Computed values

At the r²SCAN+rVV10 level, the Ti_{Mg} defect in magnesium acetylide (P4_2/mnm) (1 out of 16) shows a substitution energy E_sub of 0.1 eV.
At the r2SCAN meta-GGA level, the F_{O} defect (3-fold site) in BiRh2MgO6 (R3) (1 out of 24) shows a substitution energy E_sub of -0.9 eV.